Calculated properties

Compound, Symmetry, System, Method, Maximum local spin moment [μB]
rhombohedral CrV3Se8, "R-3m, no. 166", "Sb substitutional on Se (next to 1 Cr and 2 V), 1 in 16", HSE06 hybrid DFT, 2.997